Computed values

DFT-PBE predicts that CoPb3Sb in P42/mnm has an average volume per atom of 26 Å³/atom.

EAM (force field) predicts that TiCoNi2Al2 in P3m1 has an average volume per atom of 14 Å³/atom.

SevenNet-l3i5 (machine-learned potential) gives ZrTiO4 (zirconium titanate) in P21/m ((100) in-plane biaxial strain of +1.5%) an average volume per atom of 12 Å³/atom.

DFT-r2SCAN predicts that Ca4GeN4 in P21/c ((010) in-plane biaxial strain of -3%) has an average volume per atom of 15 Å³/atom.

PET-OMAD-S (machine-learned potential) gives HfTiRu2O8 in P2/m (-1.2% [100] uniaxial strain) an average volume per atom of 11 Å³/atom.

DFT-PBEsol predicts that Fe2Co3Ni3 in P4mm has an average volume per atom of 11 Å³/atom.

r²SCAN+rVV10 predicts that Zn2SeS in P-4m2 has an average volume per atom of 21 Å³/atom.

DFT-PBEsol predicts that TiNbSi2 in Immm ((001) in-plane biaxial strain of +1%) has an average volume per atom of 15 Å³/atom.

SevenNet-0 (machine-learned potential) gives BaCo2ZrO6 in P4/mmm an average volume per atom of 11 Å³/atom.

DFT-PBEsol predicts that In4N3Cl3 in Cm ((001) in-plane biaxial strain of -1%) has an average volume per atom of 20 Å³/atom.

DFT-PBE predicts that Ga6P5As in P3m1 has an average volume per atom of 21 Å³/atom.

DFT-r2SCAN gives AuCl (gold monochloride) in P63mc an average volume per atom of 23 Å³/atom.

DFT-PBEsol predicts that In3AlAs3Bi in R3m has an average volume per atom of 29 Å³/atom.

DFT (LDA) gives RePt9 in P-6m2 (at p = 6 GPa) an average volume per atom of 14 Å³/atom.

DFT (LDA) gives HfSiC2 in P63mc an average volume per atom of 13 Å³/atom.

SevenNet-l3i5 (machine-learned potential) gives CuScGaO4 in R3m an average volume per atom of 12 Å³/atom.